RuO4 adsorbed on Ru(0001) with a precoverage of 5.9 CH3 nm⁻², slab cell with a surface area of 1.02 nm² / rev-vdW-DF2 (remark: this method missed its lab check on clean surfaces; an adsorbed state may be short-lived; it may split as it lands) / adsorption energy (negative if bound): -3.79 eV
non-crystalline Ga-Zn oxide of metal composition Ga:Zn = 5:1, O atom (bonded to 1 Ga and 2 Zn; 2.73 Å from the defect) at interstitial H (charge -1; as H on metal; nearest metals Ga at 1.6 Å, Zn at 2.0 Å, Ga at 3.1 Å, Zn at 3.1 Å and Zn at 3.2 Å) / r2SCAN (remark: not checked against measurements; a learned potential made the glass; usually not the lowest form at this charge; includes a lasting rearrangement of the glass; without the cell's charged background, about 0.2 eV higher per unit of positive charge; with the core hole its sign may differ) / initial-state O 1s binding-energy shift (relative to its element's mean in the defect-free film): -0.35 eV / initial-state O 1s binding-energy shift (relative to the same atom without the defect): 0.04 eV
Ir_2 supported on Si(100)(2×1)-H, two H per dimer (one on each dimer atom), lowest-energy configuration found, surface reaction allowed / HSE06+D3(BJ)//r2SCAN+rVV10 (remark: the same calculation in r2SCAN+rVV10 missed its lab check; an atom lies within the surface; the lowest form lies wholly beneath the top layer; it reacts with the surface, and a lower structure may well be missing) / binding energy per atom against isolated adatoms (positive if bound): 0.33 eV
a single Mo adatom on Al(111) with W in a quarter of its top layer / transition-state theory on PBEsol with r2SCAN+rVV10's prefactor (remark: not checked against measurements; a lower route may have been missed; the adatom is partly embedded, or the surface buckles under it; the added element's arrangement is assumed) / rate per path of hopping in the easiest direction (25 °C): 7.7e-28 s⁻¹ / rate per path of hopping in the easiest direction (100 °C): 8.9e-20 s⁻¹ / rate per path of hopping in the easiest direction (250 °C): 1.4e-10 s⁻¹ / rate per path of hopping in the easiest direction (400 °C): 1.7e-05 s⁻¹
β-Si3N4, Ag-for-Si substitution (Ag_Si), charge 0, spin 3/2, about Cs symmetry, nucleus: Si with 4 N at 1.72 to 1.73 Å, 1.73 Å from the atom with the most spin, the lower in axial coupling's size of 2 such / PBEsol on HSE06 geometries (remark: the isotropic part lacks core polarization) / isotropic ²⁹Si hyperfine coupling a: 4.51 MHz / axial ²⁹Si hyperfine coupling b (A∥ = a + 2b): -0.41 MHz
gas-phase ion-pair formation e⁻ + NbF5(OMe2) → NbF5⁻ + Me2O⁺ + e⁻ / r2SCAN-D4//ωB97X-D3(BJ) (remark: not checked against measurements) / thermochemical threshold energy at 0 K: 8.89 eV
monoclinic ZrO2 (P2_1/c, monoclinic), C in an interstitial position (C_i), overall spin moment 0 μB when the defect charge is +4, 1 μB when it is +3, metastable arrangement when it is +4 / r2SCAN (remark: one charge is never the lowest (negative U); the host also self-traps holes; such barriers missed their lab check, and real ones can be far lower) / classical capture barrier from the configuration-coordinate curves (hole capture at charge +3): 0.00 eV / Marcus capture barrier (hole capture at charge +3): 0.00 eV
MoF3* → MoF2* + F* on the Si-terminated (10-11) surface of hexagonal MoSi2 / harmonic transition-state theory on optB88-vdW//rev-vdW-DF2 (remark: the same calculation in rev-vdW-DF2 missed its lab check on barriers; the saddle has no imaginary mode on a rigid slab; the path may not begin at the reactant's pose) / log10 of the backward rate constant in s⁻¹ (300 °C, per site at unit coverages): 7.7
gaseous InCl2(dmp), name: dichloro(3-dimethylaminopropyl)indium / G0W0@ωB97X-D3(BJ)//ωB97X-D3(BJ) (remark: not checked against measurements) / binding energy of occupied level 14 (counted from the highest, with levels of like energy grouped): 17.4 eV / binding energy of occupied level 15 (counted from the highest, with levels of like energy grouped): 19.5 eV / binding energy of occupied level 16 (counted from the highest, with levels of like energy grouped): 21.1 eV / binding energy of occupied level 17 (counted from the highest, with levels of like energy grouped): 22.7 eV / binding energy of occupied level 18 (counted from the highest, with levels of like energy grouped): 22.9 eV / binding energy of occupied level 19 (counted from the highest, with levels of like energy grouped): 23.4 eV
bulk ZnF2 (P42/mnm), etch reaction ZnF2(s) + 2 PEt3(g) → ZnF2(PEt3)2(g) / RPBE//r2SCAN+rVV10 (remark: only r2SCAN+rVV10 has a lab check's verdict) / overall reaction energy per atom removed: 0.07 eV
interstitial O near the interface of amorphous HfO2 on amorphous Al2O3, 1.7 Å into the amorphous Al2O3 from interface 1, bonded to 2 Al + 1 Hf at charge +2, bonded to 3 Al at charge -2 / r2SCAN (remark: one site in one model; the glass itself may hold the carrier; the defect moves or rebonds away from this site; its depth differs with its charge; the same calculation in HSE06 missed its lab check) / transition level above valence band of amorphous HfO2 (+2/+1): 0.15 eV / transition level above valence band of amorphous HfO2 (+1/0): 0.46 eV
transition state for the gas-phase ligand-exchange reaction WH2Br3 + AlH3 → WH3Br2 + AlH2Br, reaction path with spin multiplicity 2 / ωB97X-D3(BJ) / W-Br distance (breaking bond): 2.47 Å / W-Br Mayer bond order (breaking bond): 0.93 / Al-H distance (breaking bond): 1.71 Å / Al-H Mayer bond order (breaking bond): 0.43 / W-H distance (forming bond): 1.84 Å / W-H Mayer bond order (forming bond): 0.49
polar Pca2₁ ZrO2 with cation-site fractions of 6.25% Zn and 6.25% Mo, zero stress, single Zr28Zn2Mo2O64 SQS, single domain, axis 1 ∥ long axis, axis 3 ∥ P (fluorite reference) / r2SCAN+rVV10 (remark: not checked against measurements) / piezoelectric constant e33: -1.95 C/m² / piezoelectric constant e31: -2.77 C/m² / piezoelectric constant e32: -2.34 C/m² / piezoelectric constant e15: -0.34 C/m² / piezoelectric constant e24: 0.81 C/m²
3C-SiC (F-43m), P on Si's site next to a vacancy of Si, 3C polytype, charge -1, spin 1, about Cs symmetry, nucleus: Si with 4 C at 1.83 to 1.91 Å, 1.83 Å from the atom with the most spin, mean of 2 alike / HSE06 (remark: the isotropic part lacks core polarization) / isotropic ²⁹Si hyperfine coupling a: 11.7 MHz / axial ²⁹Si hyperfine coupling b (A∥ = a + 2b): -0.39 MHz
cubic CeO2, K in an interstitial position (K_i) / HSE06 (remark: a lower state may be missing; a further charge may be stable; this method missed its lab check) / highest stable charge: 1 e / lowest stable charge: 0.00 e
amorphous La2O3 on amorphous HfO2, O atom (bonded to 3 La at 2.26 to 2.37 Å; 3.8 Å from the defect's centre; 6.2 Å into the amorphous La2O3 from the interface) at an O vacancy (charge +1; spin moment 1 μB; 3.5 Å into the amorphous La2O3 from the interface) in a stack / PBEsol ΔSCF on HSE06 geometries (remark: atoms' shifts narrowly missed their lab check; one small model of the interface; the mean of any spin-split line) / core-level O 1s binding-energy shift (relative to the mean line inside the amorphous La2O3 without the defect): -0.18 eV
SiH3CH3(ads) → SiH2CH3(ads) + H(ads) on Si-terminated NbSi2(10-12), CH3-precovered at 7.8 nm⁻², slab cell with a surface area of 1.53 nm² / r2SCAN+rVV10//rev-vdW-DF2 (remark: the same calculation in rev-vdW-DF2 missed its lab check on clean surfaces' barriers; the barrier may be far too high, as the path may not begin at the reactant's lowest pose; the surface itself rearranges; the layer rearranges into a higher form than its reference, and a lower one may exist; may include a further rebuilding of the surface; it binds differently on the clean surface) / energy of the transition state less that on the clean surface, both relative to the gas: 0.90 eV
ordered Hf0.5Zr0.5O2 (Pc, monoclinic), complex of a Ti-for-Hf substitution and a Ga-for-Hf substitution (Ti_Hf–Ga_Hf), polar orthorhombic phase, Hf and Zr in alternate (001) planes, charge 0, spin 1/2, about C1 symmetry, nucleus: Zr with 7 O at 2.03 to 2.29 Å, 3.53 Å from the atom with the most spin / DD-PBE0 on HSE06 geometries (remark: hardly checked against measurements for such a metal; a lower, rearranged state exists; the isotropic part lacks core polarization) / axial ⁹¹Zr hyperfine coupling b (A∥ = a + 2b): -0.50 MHz
pristine GaN(10-10), ordered monolayer of the carboxylic acid C12H22O2 (R-COOH → RCOO* + H*, R = undec-10-enyl, H* on a surface anion), surface density 3.04 molecules per nm², 1 in each cell / BEEF-vdW on rev-vdW-DF2 geometries (remark: not checked against measurements) / reaction energy per molecule (from the uncoated surface and the gas, negative if favourable): -3.85 eV
In-Ga-Zn oxide (amorphous, 2:1:1 metal atomic ratio), O atom (neighbours Ga at 1.84 Å (which has 5 O), In at 2.11 Å (6 O), In at 2.30 Å (6 O), In at 2.39 Å (5 O); 2.74 Å from the defect) at interstitial H (charge -1; as H on metal; nearest metals In at 1.8 Å, Ga at 1.9 Å, Ga at 2.7 Å, Ga at 3.2 Å and In at 3.2 Å) / r2SCAN (remark: not checked against measurements; a learned potential made the glass; the structure isn't a minimum in HSE06; usually not the lowest form at this charge; includes a lasting rearrangement of the glass; without the cell's charged background, about 0.2 eV higher per unit of positive charge; with the core hole its sign may differ) / initial-state O 1s binding-energy shift (relative to its element's mean in the defect-free film): -0.25 eV / initial-state O 1s binding-energy shift (relative to the same atom without the defect): -0.41 eV
SiHCl3 adsorbed on Cl-precovered (7.9 nm⁻²) Si-terminated TaSi2(10-12), slab cell with a surface area of 1.53 nm² / rev-vdW-DF2 (remark: this method missed its lab check on clean surfaces; the surface itself rearranges; the layer rearranges into a lower form than its reference; may include a further rebuilding of the surface) / adsorption energy (negative if bound): -0.29 eV
SiHCl3 adsorbed on Cl-precovered (8.7 nm⁻²) Si-terminated NiSi2(111), slab cell with a surface area of 1.15 nm² / rev-vdW-DF2 (remark: the surface itself rearranges) / net Bader charge on the adsorbate: 0.01 e / work function change on adsorption: -0.25 eV / highest harmonic wavenumber of the adsorbate: 2235 cm-1
Ni (Fm-3m, cubic), under uniaxial tension along [111], all other stress components relaxed / PBEsol (remark: past the first instability in PBEsol) / transverse strain (perpendicular to the load and to [1-10], at 30% tensile strain): -3.3 %
W(110) without adsorbates, one impact of a neutral 5 eV H atom, incidence along the surface normal, lateral distance 0.87 Å to an W at the top and 0.84 Å to an W 2.1 Å below the top, slab temperature 0 K, at peak projectile force / RPBE on r2SCAN geometries (remark: not checked against measurements; one trajectory, not a mean; leaves out the loss to the electrons, which may be larger) / potential energy (relative to the slab at rest and the projectile far away): 1.66 eV